## gaseous SnCl3(SMe)⁺, doublet, cation of: trichloro(methanethiolato)tin
ωB97X-D3(BJ) results
largest Cl–Sn–S bond angle: 104 degrees